DFT results

When a C atom (in C6H18N3O3Sn; bonded to 2 H, N and O) of the adsorbed product of the step O-Sn(NMe2)3* + O3 → O-Sn(NMe2)2(NMeCH2-OOOH)* (earlier: Sn(NMe2)4 binds at O-H and loses NMe2 as HNMe2) on α-cristobalite SiO2(101) with 4.9 single silanols per nm² (coverage 0.61 per nm²) is calculated with r2SCAN+rVV10 (remark: the product may have lower forms), the shortest bond length C-H is 1.09 Å, the longest bond length C-H is 1.10 Å, the bond length C-N is 1.41 Å, the bond length C-O is 1.46 Å and the height above the adsorbate-free surface's top heavy atom is 2.7 Å.

When the [1-210]-tilt symmetric grain boundary on (30-34) in hcp-Ti is calculated with DFT (r2SCAN) (remark: this method missed its lab check), the grain boundary energy is 0.67 J/m² and the excess volume per area is 0.06 Å.

We ran harmonic transition-state theory on RPBE//rev-vdW-DF2 on CH2CHCO* + O* → CHCHCO* + OH* on Co(0001) and found that its log10 of the forward rate constant in s⁻¹ (200 °C, per site at unit coverages) is 2.7, its log10 of the forward rate constant in s⁻¹ (300 °C, per site at unit coverages) is 4.5, its log10 of the forward rate constant in s⁻¹ (400 °C, per site at unit coverages) is 5.9 and its log10 of the backward rate constant in s⁻¹ (300 °C, per site at unit coverages) is 5.5.

When gaseous Si(nPr) (name: propylsilicon) is calculated with ωB97X-D3(BJ), the zero-point energy is 2.529 eV.

We ran harmonic transition-state theory on rev-vdW-DF2 on the reaction MoO(acac)* → MoO* + acac* on Mo(321) (acac: acetylacetonate) (remark: this method missed its lab check on barriers; the barrier may be far too high, as the path may not begin at the reactant's lowest pose; no saddle, as the path falls straight to the products) and found that its log10 of the forward rate constant in s⁻¹ (200 °C) is -1.3, its log10 of the forward rate constant in s⁻¹ (300 °C) is 1.2, its log10 of the forward rate constant in s⁻¹ (400 °C) is 2.9 and its log10 of the backward rate constant in s⁻¹ (300 °C, per site at unit coverages) is 2.8.

We ran CCSD(T)//ωB97X-D3(BJ) on the reaction GaH2F(g) + e⁻ → GaH2⁺(g) + F⁻(g) + e⁻ (remark: not checked against measurements) and found that its thermochemical threshold energy at 0 K is 9.40 eV.

We ran DD-PBE0 on oxygen vacancy in amorphous In–Ga–Zn–O (In:Ga:Zn = 3:1:2) (averaged over samples, EF at the CBM, relative to ½O2) (remark: a learned potential made the glass; not checked against measurements) and found that its formation energy at the most stable site (charge +2) is 2.19 eV and its formation energy at the most stable site (charge 0) is 2.37 eV.

We ran HSE06 on r2SCAN+rVV10 geometries on Zn and Ta co-doped wurtzite GaN (16.7% and 8.33% of cation sites, respectively) (fully relaxed, single Ga36Zn8Ta4N48 SQS) (remark: this method missed its lab check) and found that its calculated band gap (counting any defect levels) is 2.59 eV.

We ran DFT (r2SCAN) on interstitial hydrogen near the interface between amorphous HfO2 and the underlying amorphous InGa3Zn2O8 (depth of 1.2 Å in amorphous InGa3Zn2O8 from interface 2, 1 O neighbor(s) in charge state +1, 2 Zn neighbor(s) in charge state -1) (remark: one site in one model; shallow levels aren't counted) and found that its stable charge across the gap of amorphous InGa3Zn2O8 is 1 e.

When a C atom (in C3H8N; bonded to 3 H and N) of the adsorbed product of the step Hf(NEtMe)4 → Hf(NEtMe)3* + NEtMe* on bare Ge(100), with buckled dimers (p(2×2)) (coverage 0.78 per nm²) is calculated with r2SCAN on r2SCAN+rVV10 geometries (remark: the product may have lower forms), the Bader charge of C (ground state) is 0.41 e, the Bader charge of C (with the core hole, counting its charge) is -0.73 e and the adsorbate's gain of Bader electrons with the core hole (which overstates the charge transfer) is 0.18.

When interstitial Al in α-Si3N4 in P31c is calculated with DFT (r2SCAN) (remark: the guest may have taken a host atom's site), the Bader charge of the Al atom (defect charge +1) is 2.52 e, the Bader charge of the Al atom (defect charge 0) is 2.52 e and the Bader charge of the Al atom (defect charge -1) is 2.52 e.

When an O vacancy with added F near the interface of amorphous Al2O3 on amorphous SiO2 (0.6 Å into the amorphous Al2O3 from interface 1) is calculated with DFT (r2SCAN) (remark: one site in one model; a metastable level in HSE06; the glass itself may hold the carrier; includes a wider rearrangement of the stack; an unsure charge correction; the same calculation in HSE06 missed its lab check), the transition level above valence band of amorphous Al2O3 (+1/0) is 4.29 eV.

We ran PBEsol ΔSCF on r2SCAN geometries on the F_O-V_Zr complex in ordered Hf0.5Zr0.5O2 in Pc (polar orthorhombic phase, Hf and Zr in alternate (001) planes, charge -3, on the O site with 2 Zr at 2.04 to 2.16 Å and 1 Hf at 2.13 Å, atom: Hf with 6 O at 2.02 to 2.26 Å and 1 F at 2.11 Å, 2.1 Å from the defect) (remark: such values missed their lab check, which had only other elements; the frozen core may make Hf's shifts 10 to 20% too large) and found that its core-level Hf 4f binding-energy shift (relative to the perfect crystal) is -0.16 eV.

When an O atom (bonded to 3 In and 1 Zn; 2.86 Å from the defect) at an O vacancy holding two H (charge +2; as one H on metal and a hydroxyl; the missing O was bonded to 3 In and 1 Ga; nearest metals Ga at 1.7 Å, In at 2.3 Å, In at 2.6 Å, In at 2.9 Å and In at 3.3 Å) in amorphous In-Ga-Zn oxide (In:Ga:Zn = 3:1:1) is calculated with DFT (r2SCAN) (remark: such values missed their lab check; a learned potential made the glass; the sign means little, as η is near 1), the quadrupole coupling C_Q of ¹⁷O is 3.49 MHz and the field-gradient asymmetry η is 0.98.

When HCN(ads) → CH(ads) + N(ads) on NiSi(010) (Ni/Si termination, b < a < c) is calculated with rev-vdW-DF2, the C-N distance in the transition state (breaking bond) is 1.93 Å, the magnitude of the transition state's imaginary frequency (rigid slab) is 388 cm-1, the net Bader charge on the adsorbate in the transition state is -2.36 e and the zero-point correction to the forward barrier is -0.07 eV.

We ran r2SCAN+rVV10 with HSE06 band edges on a C_i center in cristobalite-like germanium(IV) selenide in I-42d (remark: a lower state may be missing; such peaks were too low in GaN) and found that its emission peak if radiative (hole capture at charge -1) is 1.58 eV.

We ran RPA+rSE@PBEsol//r2SCAN+rVV10 on acetic acid adsorbed on hydroxylated monoclinic ZrO2(-111), with 4.5 bridging OH per nm² (molecularly adsorbed at 0.75 per nm²) (remark: not checked against measurements; at best metastable, as a reacted form is lower in r2SCAN+rVV10; a bond of the surface opens) and found that its adsorption energy (negative if bound) is -1.37 eV.

We ran RPBE on r2SCAN+rVV10 geometries on a shorted capacitor of polar (Pca21) Hf0.5Zr0.5O2 (001) between W(110) electrodes (8 cation planes thick, ordered alloy, bcc W strained to fit the film, abrupt single-domain model, polarization counted from cubic fluorite, with 1/2 O removed and 1/2 N added for each outermost cation at its top interface, polarized away from the top interface) (remark: not checked against measurements) and found that its out-of-plane electric field in the film (negative if it opposes the polarization) is 1.2 MV/cm.

When the gas-phase dissociative electron attachment e⁻ + InMe2(dmae) → InMe2⁻ + dmae (dmae: 2-dimethylaminoethoxo) is calculated with PBE0-D3(BJ)//ωB97X-D3(BJ) (remark: not checked against measurements), the thermochemical threshold energy at 0 K is 2.61 eV.

When a shorted capacitor of polar (Pca21) Hf0.5Zr0.5O2 (001) between Ti-ended TiN(111) electrodes (8 cation planes thick, ordered alloy, rock-salt TiN strained to fit the film, abrupt single-domain model, polarization counted from cubic fluorite, with 1/2 F added for each outermost cation at its top interface, polarized away from the top interface) is calculated with PBEsol with a finer k-mesh on r2SCAN+rVV10 geometries (remark: the same calculation in HSE06 missed its lab check), the electron barrier (interface that the polarization points away from) is 0.46 eV, the electron barrier (interface that the polarization points toward) is 0.47 eV, the hole barrier (interface that the polarization points away from) is 3.56 eV and the hole barrier (interface that the polarization points toward) is 3.55 eV.

We ran DFT (PBEsol) on one Al adatom on bare c-TaN(100) (distorted) (unreacted with the surface) (remark: the same calculation in r2SCAN+rVV10 missed its lab check; a soft, vacancy-free slab, unlike the real crystal) and found that its binding energy against the free atom (positive if bound) is 3.36 eV.

We ran hybrid DFT (HSE06) on O_i in a-InGaZnO4 (site with a peroxide configuration at q = 0, O–Ga = 1.91 Å and O–In = 2.13 Å on one O, O–In = 2.19 and 2.33 Å on the other, EF at the CBM, referenced to ½O2) (remark: a learned potential made the glass; not checked against measurements, and a related check on crystals missed; one site in one model; includes a lasting rearrangement of the glass) and found that its formation energy (charge -2) is -1.07 eV.

When free-standing monolayer 2H-WSe2 is calculated with r2SCAN+rVV10 + SOC (remark: such values missed their lab check), the valence band maximum relative to the vacuum level is -5.09 eV.

We ran CCSD(T)//ωB97X-D3(BJ) on the gas-phase dissociative ionization e⁻ + ScH(OMe)2 → Sc(OMe)2⁺ + H + 2 e⁻ (remark: not checked against measurements) and found that its thermochemical threshold energy at 0 K is 8.85 eV.

When the gas-phase dissociative ionization e⁻ + InMe(OSiH3) → In(OSiH3) + CH3⁺ + 2 e⁻ is calculated with CCSD(T)//ωB97X-D3(BJ) (remark: not checked against measurements), the thermochemical threshold energy at 0 K is 10.29 eV.

When the reaction [C4H9O3P]H* + MoCl5 → [C4H9O3P]MoCl4* + HCl at a full inhibitor layer of butylphosphonic acid (bound by BuPO3H2 + OH* → PC4H10O3* + H2O; 3.4 per nm²) on amorphous TiO2 with 4.1×10¹⁴ OH/cm² (1.46 nm² surface unit cell, gas-phase pressure of 10 Pa) is calculated with transition-state theory on optB88-vdW//r2SCAN+rVV10 (remark: not checked against measurements; from a constrained structure, not a true saddle; one patch of a glass that a learned potential made; the products lie above the transition state; with estimated vibrations), the Arrhenius activation energy of the reaction from the adsorbed state (400 °C) is 0.53 eV, the log10 of the rate constant of the reaction from the adsorbed state in s⁻¹ (400 °C) is 7.2 and the log10 of the reaction probability per collision (400 °C) is -3.7.

We ran RPBE + dilute-defect thermodynamics on an Al_i center in Al2La in Fd-3m (remark: not checked against measurements) and found that its effective formation energy at low temperature (stoichiometric crystal) is 3.01 eV.

When randomly placed H atoms on C sites in TiC in Fm-3m (5.8 per 100 lattice sites, or 12% of the C sites) is calculated with r2SCAN on PBEsol geometries, the rough share of the projected density of states at the Fermi level (on Ti) is 89 %, the rough share of the projected density of states at the Fermi level (on C) is 11 % and the rough share of the projected density of states at the Fermi level (on H) is 0.0 %.

When the gas-phase reaction BMe2F → BMe2 + F is calculated with a collision-limit estimate on ωB97M-V//PBE0-D3(BJ) (remark: not checked against measurements), the log10 of an upper bound on the high-pressure rate constant in s⁻¹ (200 °C) is -61.0, the log10 of an upper bound on the high-pressure rate constant in s⁻¹ (300 °C) is -47.2 and the log10 of an upper bound on the high-pressure rate constant in s⁻¹ (400 °C) is -37.5.

We ran DD-PBE0 on HSE06 geometries on a V_Ga center in zinc-blende gallium monoarsenide in F-43m (charge -2, spin 1/2, about C3v symmetry, nucleus: Ga with 4 As at 2.45 to 2.46 Å, 6.21 Å from the atom with the most spin, mean of 3 alike) (remark: sensitive to the k-mesh) and found that its net spin on the atom (in its Voronoi cell) is 0.008 electrons.

When an O atom (bonded to 1 In, 1 Ga and 1 Zn at 1.85 to 2.15 Å) in amorphous InGaZnO_x (In/Ga/Zn molar ratio 4/1/1) (non-defective cell, melt-quench realization 2) is calculated with DFT (r2SCAN) (remark: such values missed their lab check; a learned potential made the glass), the quadrupole coupling C_Q of ¹⁷O is 4.69 MHz and the field-gradient asymmetry η is 0.84.

When the gas-phase reaction PdMe2(cod) → PdMe2 + cod (cod: 1,5-cyclooctadiene) is calculated with ωB97M(2)//PBE0-D3(BJ) (remark: not checked against measurements), the bond dissociation enthalpy at 298 K is 188.1 kJ/mol.